Calculations on Al2 As4 N1 Sb5 (Pm, #6) with r²SCAN yield a density of 5.123 g cm⁻³, a mean NN distance of 2.458 angstrom, an a-axis length of 7.544 angstrom, a cell parameter along the b axis of 4.309 angstrom, a lattice constant c of 9.855 angstrom and a β (conventional cell) of 98.87 degrees.
Calculations on Cd1 Cu2 Sn1 Te4 (I-4, #82) with r²SCAN yield a density of 5.965 g cm⁻³ and a mean NN distance of 2.637 angstrom. When Cd1 Cu2 Sn1 Te4 (tetragonal, I-42m) is measured, the density is 6.1318 g/cm³ (calculated from lattice parameters, X-ray diffraction).
Calculations on Au4 Cu5 Sc1 (C2/m, #12) with r²SCAN yield a density of 12.89 g cm⁻³, a mean NN distance of 2.679 angstrom, an a-axis length of 8.324 angstrom, a cell parameter along the b axis of 3.999 angstrom, a lattice constant c of 8.937 angstrom and a β (conventional cell) of 95.10 degrees.
With r2SCAN+D3(BJ), we obtain for Mg4Te2I3Br (Cm) a density of 4.486 g cm⁻³, a mean NN distance of 2.859 angstrom, an a-axis length of 21.63 angstrom, a cell parameter along the b axis of 4.128 angstrom, a lattice constant c of 7.138 angstrom and a β (conventional cell) of 109.3 degrees.
With r²SCAN, we obtain for Ga1 Ni1 Y2 (P4/mmm, #123) a density of 6.047 g cm⁻³, a mean NN distance of 2.977 angstrom, an a-axis length of 3.445 angstrom, a lattice constant c of 7.085 angstrom and an average distance from the Y site to its 14 nearest neighbors of 3.212 angstrom.
With GGA-PBEsol, we obtain for Fe4 Ni1 Pt3 (I4/mmm, #139) a density of 14.06 g cm⁻³, a mean NN distance of 2.599 angstrom, an a-axis length of 3.732 angstrom, a lattice constant c of 14.71 angstrom and an average distance from the Pt site to its 12 nearest neighbors of 2.634 angstrom.
Calculations on carbon ditelluride (Cmce, #64) with r2SCAN+D3(BJ) yield a density of 4.336 g cm⁻³, a mean NN distance of 1.908 angstrom, a cell parameter along the b axis of 6.343 angstrom and a mean radius of the first coordination shell around the tellurium site of 1.908 angstrom.
Calculations on Au2 Cu1 Ga1 (Fm-3m, #225) with r²SCAN yield a density of 14.23 g cm⁻³, a mean NN distance of 2.714 angstrom, an a-axis length of 6.267 angstrom and an average distance from the Ga site to its 8 nearest neighbors of 2.714 angstrom.
Calculations on Br2 I1 Na1 (R-3m, #166) with HSE yield a density of 3.330 g cm⁻³, a mean NN distance of 2.787 angstrom, an a-axis length of 4.657 angstrom, a lattice constant c of 24.66 angstrom and an average distance from the Na site to its 6 nearest neighbors of 3.034 angstrom.
With GGA-PBEsol, we obtain for Al4 Co1 In1 (Pm, #6) a density of 4.615 g cm⁻³, a mean NN distance of 2.507 angstrom, an a-axis length of 5.917 angstrom, a cell parameter along the b axis of 2.880 angstrom, a lattice constant c of 5.948 angstrom and a β (conventional cell) of 90.40 degrees.
With r²SCAN, we obtain for copper indium diselenide (R3m, #160) a density of 5.686 g cm⁻³ and a mean NN distance of 2.473 angstrom. In the lab, CuInSe2 (chalcopyrite, I-42d) shows a density of 5.77 g/cm³.
Calculations on Co1 F6 Mn1 (R-3, #148) with r²SCAN yield a density of 4.115 g cm⁻³, a mean NN distance of 1.846 angstrom, an a-axis length of 4.909 angstrom, a lattice constant c of 13.22 angstrom and an average distance from the Mn site to its 6 nearest neighbors of 1.826 angstrom.
With GGA-PBEsol, we obtain for Al1 Co1 Mn1 Rh1 (P-42m, #111) a density of 8.240 g cm⁻³, a mean NN distance of 2.506 angstrom, an a-axis length of 5.818 angstrom and a lattice constant c of 5.806 angstrom.
Calculations on Fe1 In1 Mn6 O2 (Fm-3m, #225) with r²SCAN yield a density of 6.417 g cm⁻³, a mean NN distance of 2.219 angstrom, an a-axis length of 8.198 angstrom and an average distance from the In site to its 12 nearest neighbors of 2.899 angstrom.
Calculations on AgAuIn2Te4 (I-4) with r²SCAN yield a density of 6.446 g cm⁻³, a mean NN distance of 2.771 angstrom, an a-axis length of 6.470 angstrom, a lattice constant c of 12.86 angstrom and an average distance from the Au site to its 4 nearest neighbors of 2.746 angstrom.
Calculations on Ga1 N4 Sc1 Y2 (Cmmm, #65) with HSE yield a density of 5.665 g cm⁻³, a mean NN distance of 2.226 angstrom, an a-axis length of 6.520 angstrom, a cell parameter along the b axis of 9.577 angstrom, a lattice constant c of 3.272 angstrom and an average distance from the Y site to its 6 nearest neighbors of 2.346 angstrom.
Calculations on Ga2 S1 Sn4 (C2/m, #12) with r²SCAN yield a density of 6.412 g cm⁻³, a mean NN distance of 2.731 angstrom, an a-axis length of 12.57 angstrom, a cell parameter along the b axis of 3.630 angstrom, a lattice constant c of 9.461 angstrom and a β (conventional cell) of 129.1 degrees.
With r²SCAN, we obtain for O3 Sb1 Sr1 (C2/m, #12) a density of 5.965 g cm⁻³, a mean NN distance of 2.131 angstrom, an a-axis length of 10.10 angstrom, a cell parameter along the b axis of 5.848 angstrom, a lattice constant c of 5.923 angstrom and a β (conventional cell) of 125.0 degrees.
With r²SCAN, we obtain for BaGe7P10 (P1) a density of 3.982 g cm⁻³, a mean NN distance of 2.377 angstrom, an a-axis length of 6.369 angstrom, a cell parameter along the b axis of 8.337 angstrom, a lattice constant c of 8.384 angstrom and an average distance from the Ge site to its 4 nearest neighbors of 2.337 angstrom.
Calculations on Mn4 Sc1 Ti1 (P4/mmm, #123) with GGA-PBEsol yield a density of 6.743 g cm⁻³, a mean NN distance of 2.471 angstrom, an a-axis length of 2.851 angstrom, a lattice constant c of 9.471 angstrom and a mean radius of the first coordination shell around the manganese site of 2.671 angstrom.
Calculations on normal spinel magnesium orthostannate (Fd-3m, #227) with GGA-PBEsol yield a density of 4.865 g cm⁻³, a mean NN distance of 2.006 angstrom, an a-axis length of 8.580 angstrom and an average distance from the Sn site to its 4 nearest neighbors of 1.976 angstrom. Measurements on it find a density of 4.864 g/cm³ (spinel, X-ray density) and a = 8.636 Å (spinel).
With r²SCAN, we obtain for Al2 Ga3 N3 P2 (Cm, #8) a density of 4.297 g cm⁻³, a mean NN distance of 2.019 angstrom, an a-axis length of 17.78 angstrom, a cell parameter along the b axis of 3.425 angstrom, a lattice constant c of 4.829 angstrom and a β (conventional cell) of 105.2 degrees.
With r²SCAN, we obtain for As1 K1 Na1 Rb1 (P6$_{3}$mc, #186) a density of 2.705 g cm⁻³, a mean NN distance of 3.327 angstrom, an a-axis length of 5.371 angstrom, a lattice constant c of 10.94 angstrom and an average distance from the As site to its 3 nearest neighbors of 3.101 angstrom.
Calculations on Ca3 Co1 Mn2 Ru3 Sb6 (F222, #22) with GGA-PBEsol (remark: doubtful) yield a density of 7.055 g cm⁻³, a mean NN distance of 2.683 angstrom, an a-axis length of 5.980 angstrom, a cell parameter along the b axis of 11.60 angstrom, a lattice constant c of 17.95 angstrom and a mean radius of the first coordination shell around the antimony site of 2.613 angstrom.